Calculated properties

We ran PBEsol+DMFT on HfTiMnRh(110) [P4mm] (d_slab = 8.7 Å) and found that its largest long-lived d-shell local moment in the paramagnetic state is 2.445 μB and its largest instantaneous d-shell magnetic moment is 2.917 μB. We ran MACE-MPA-0 (machine-learned potential) on Cs4RhO4(100) [I4/m] (d_slab = 17.2 Å) (remark: not the ground state) and found that its E_surf is 0.28 J/m^2. When a Hg-on-Na substitution (site 3 of 3) in Na3InCl6 [R3] (1/9 substitution) is calculated with HSE, the unit-cell parameter a is 6.943 angstrom, the lattice parameter c is 18.60 angstrom, the average distance from the dopant site to its 6 nearest neighbors is 3.041 angstrom and the atomic volume change ΔΩ/Ω_0 is 1.740 %. We ran HSE on a neutral Se vacancy (site 1 of 2) in Cd5ZnS2Se4 [P31m] (36-atom cell, from the pure elements) (remark: doubtful: it includes the strain energy of another functional's geometry) and found that its formation enthalpy is 3.14 eV. When a thin (11-20)-oriented layer of BaAlSnH (film thickness ~11 Å, plane indexed on the ordered lattice) is calculated with HSE, the calculated band gap is 0.62 eV. When iron diindium tetrasulfide [I-42m] is calculated with r²SCAN (remark: doubtful: it includes the strain energy of another functional's geometry), the ΔH_f is -0.68 eV/atom. When a Se-on-Ta substitution in beta-TaNO [P21/c] (1/8 substitution) is calculated with TPSSh, the calculated width of the largest electronic gap close to E_F is 1.251 eV, the calculated E_LUMO − E_HOMO is 0.932 eV, the net magnetic moment of the simulation cell (spin only) is 0.999 μB and the largest local spin magnetic moment μ_spin is 0.412 μB. Experiment gives undoped TaNO (P21/c) a band gap of 2.4 eV. We ran optPBE-vdW on BaPdS2 [Cmcm] and found that its Hill shear modulus is 18.20 GPa, its Hill-averaged Young's modulus is 47.91 GPa, its Poisson's ratio ν_H in the Hill approximation is 0.316, its v_L (polycrystal) is 3.721 km s⁻¹, its polycrystalline transverse sound velocity is 1.929 km s⁻¹ and its Debye characteristic temperature from elastic data is 216.6 K. When ZnMoN2(11-20) [P63/mmc] (d_slab = 4.3 Å) is calculated with HSE, the calculated minimum direct band gap is 0.957 eV. We ran r²SCAN on rock salt tantalum(IV) carbide [Fm-3m] and found that its average DOS within approximately ±0.2 eV of the Fermi level is 0.296 states/eV per atom and its average Fermi velocity is 10.17 10⁵ m/s. When HfTiZr2S8 [C2] is calculated with r2SCAN+D3(BJ), the energy at which optical absorption first reaches 10 per micrometre is 1.674 eV, the reflectivity at 589 nm is 38.46 %, the n at 589 nm is 3.893, the extinction coefficient k at 589 nm is 1.167, the n at 193 nm is 2.136 and the extinction coefficient k at 193 nm is 1.827. We ran GGA-PBEsol on a thin (110)-oriented layer of calcium triphosphide (ca. 11 Å thick, outermost phosphorus exchanged for arsenic) and found that its nearest-neighbor distance averaged over all atoms is 2.377 angstrom, its distance between the outermost atomic planes is 9.703 angstrom and its minimum distance d_min from a substitution site to any atom in the rest of the slab is 2.271 angstrom. When a neutral As vacancy (site 4 of 4) in In5AlP2As4 [P3m1] (48-atom cell) is calculated with AM05 (remark: doubtful: the moment doesn't fit the electron count, so bands are partly filled on this k-mesh), the net magnetic moment of the simulation cell (spin only) is 0.551 μB and the largest local spin magnetic moment μ_spin is 0.097 μB. We ran HSE on Cs2PdSb2(010) [Cmcm] (d_slab = 15.1 Å) (remark: doubtful: the k-points may have missed a band edge, or a crossing of bands) and found that its electron affinity (EA) is 1.24 eV. We ran r²SCAN on a substitutional Cd dopant in germanium (1/32 substitution) and found that its calculated E_LUMO − E_HOMO is 0.000 eV. When Pt5CdP [P4/mmm] is calculated with optB88-vdW, the average DOS within approximately ±0.4 eV of the Fermi level is 0.444 states/eV per atom. When Be2Pr2GeO7(100) [P-421m] (d_slab = 3.8 Å) is calculated with PBEsol+U+SOC (remark: not the ground state; doubtful: it includes the strain energy of another functional's geometry), the E_surf is 1.21 J/m^2. We ran r²SCAN on Zr2PtGe(100) [P21/m] (d_slab = 10.2 Å) and found that its nearest-neighbor distance averaged over all atoms is 2.665 angstrom, its slab thickness between the outermost nuclei is 8.786 angstrom and its shortest interatomic distance is 2.563 angstrom. When Al2B4N5P [R3] is calculated with r2SCAN+D3(BJ), the directionally averaged hole effective mass (harmonic mean) is 1.312 m_0. We ran HSE on Zr10AlSn5 [C2] (intermediate defect pair) and found that its average DOS within approximately ±0.4 eV of the Fermi level is 0.435 states/eV per atom. We ran HSE on a neutral Si vacancy (4-fold site) in NpIr2Si2 [Cmme] (30-atom cell) (remark: not the ground state) and found that its average DOS within approximately ±0.4 eV of the Fermi level is 0.368 states/eV per atom, its spin polarization near the Fermi level is 5.74 %, its net magnetic moment of the simulation cell (spin only) is 22.87 μB and its largest local spin magnetic moment μ_spin is 3.609 μB. We ran GGA-PBEsol on a neutral vacancy on the Mn sublattice in half-Heusler NiMnSb [F-43m] (24-atom supercell) and found that its average DOS within approximately ±0.4 eV of the Fermi level is 0.391 states/eV per atom, its spin polarization near the Fermi level is 47.31 %, its net magnetic moment of the simulation cell (spin only) is 25.14 μB and its largest local spin magnetic moment μ_spin is 3.387 μB. When Au4Cu2Zn3(010) [C2/m] (d_slab = 7.6 Å) is calculated with r²SCAN, the work function is 4.57 eV. When MgSc5Se6(010) [C2/m] (d_slab = 17.2 Å) is calculated with GGA-PBEsol, the work function is 3.19 eV. We ran rVV10 on US2Cl2 [R-3m] (remark: doubtful) and found that its effective mass of electrons is 5.28 m_0. When Y2Zn8InGa [Immm] is calculated with PET-OMAD-S (machine-learned potential), the polycrystalline transverse sound velocity is 2.373 km s⁻¹ and the Debye characteristic temperature from elastic data is 305.1 K. When TaW5Pt2 [P-4m2] is calculated with PET-OMAD-S (machine-learned potential), the volume per atom is 15.7 Å3/atom. We ran PBEsol+DMFT on Ba3Fe2O5Br2 [I213] (remark: not the ground state) and found that its largest long-lived d-shell local moment in the paramagnetic state is 4.650 μB and its largest instantaneous d-shell magnetic moment is 4.681 μB. We ran GGA-PBEsol on a neutral N vacancy (site 1 of 6) in ScAl2N3 [Cm] (36-atom cell, from the pure elements) and found that its formation enthalpy is 4.34 eV. We ran PBEsol+DMFT on a neutral vacancy on the Ti sublattice in a sheet of GeTiTe3 (30-atom supercell) and found that its largest long-lived d-shell local moment in the paramagnetic state is 0.334 μB and its largest instantaneous d-shell magnetic moment is 1.562 μB. When a neutral vacancy on the Al sublattice (site 4 of 4) in AgAl7 [P4/mmm] (aluminum-rich, 32 atoms/cell) is calculated with PET-MAD-S 1.6 (machine-learned potential), the formation enthalpy is 0.69 eV. When a neutral Zr-on-Ir antisite defect (site 1 of 2) in ZrTaIr6 [P4/mmm] (32-atom supercell) is calculated with HSE, the average DOS within approximately ±0.4 eV of the Fermi level is 0.337 states/eV per atom.